Task: estimate the r2SCAN+rVV10 result for MoSe2(0001) covered by Y2SiO5(20-1).
Answer: work of separation 0.382 J/m², shortest distance across 2.72 Å and interface dipole 0.102 eV

Task: estimate the r2SCAN+rVV10 result for Fe(110) on Y2O3(110) (bixbyite structure) (remark: this method failed a lab check: a work of adhesion's change between two substrates).
Answer: work of separation 1.64 J/m², work of adhesion (at most twice the metal's surface energy) 1.64 J/m² and contact angle 115 degrees

Q: What does r2SCAN+rVV10 with HSE06 band edges give for a BaF2(110)/rhombohedral LaAlO3(11-20) junction?
A: The valence offset (film less substrate) is -3.29 eV and the conduction offset (film less substrate) is 0.306 eV.

Task: estimate the a dielectric-dependent hybrid + SOC result for the interface of BiGaO3 with NaSbO3 (substrate: CaTiO3(001)) (remark: this method failed a lab check: barrier for electrons).
Answer: electron barrier from the first layer into the second -1.38 eV

Q: What does r²SCAN give for Hf3TaO in Pm-3m?
A: The shear modulus is 91 GPa and the Young's modulus is 232 GPa.

Task: estimate the r2SCAN+rVV10 result for cubic C(110) covered by hexagonal GaN(11-20), lattice match 2.
Answer: shortest distance across 1.46 Å

Q: What does r²SCAN give for Ni3Ge/Si(111)?
A: The interface energy is -0.282 J/m².

Task: estimate the r2SCAN+rVV10 result for hafnium nickel aluminum antimonide (Hf6NiAlSb) in #108.
Answer: work of adhesion to Mg(0001) by r2SCAN+rVV10 2.19 J/m² and wetting ratio with Mg(0001) by r2SCAN+rVV10 1.55

Task: estimate the r2SCAN+rVV10 result for P63/mmc Ta2GaC(0001) on Pnnm InS(101) (remark: this method failed a lab check: work of separation).
Answer: work of separation 3.17 J/m²

Q: What does r2SCAN+rVV10 with HSE06 band edges give for Zr3Al3C5(0001)/CdF2(111) (remark: this method failed a lab check: a barrier's change between two metals on one substrate)?
A: The electron barrier is 0.0471 eV and the hole barrier is 5.18 eV.

Task: estimate the r2SCAN+rVV10 with HSE06 band edges result for Fm-3m LiF(100) on I4/mmm KAgO(110).
Answer: valence offset (film less substrate) -4.42 eV and conduction offset (film less substrate) 4.47 eV

Q: What does r²SCAN give for the Hf-Ta-Ni-Al compound HfTa3Ni3Al5 in #8?
A: The work of adhesion to sapphire(0001) by r2SCAN is 1.44 J/m² and the wetting ratio with sapphire(0001) by r2SCAN is 0.33.

Q: What does r2SCAN+rVV10 with HSE06 band edges give for a LiF(100)/WS2(0001) junction?
A: The valence offset (film less substrate) is -3.75 eV and the conduction offset (film less substrate) is 6.59 eV.

Q: What does r2SCAN+rVV10 with HSE06 band edges give for I4/mmm In(101) on Pbcm PbO(100) (remark: this method failed a lab check: a barrier's change between two metals on one substrate)?
A: The electron barrier is 0.881 eV and the hole barrier is 2.02 eV.
Experimentally, In on PbO has a Schottky barrier for electrons of 0.93 eV (300 K).

Task: estimate the r2SCAN+rVV10 with HSE06 band edges result for a Cu2WS4(001)/BeAl2O4(101) junction.
Answer: valence offset (film less substrate) 1.24 eV and conduction offset (film less substrate) -4.87 eV

Q: What does r²SCAN give for Ti2Ni8IrPtAl4 in #123?
A: The density is 9.08 g/cm³, the energy above competing phases is 46 meV/atom, the cohesive energy is 5.24 eV/atom and the states at Fermi level is 0.36 per eV per atom.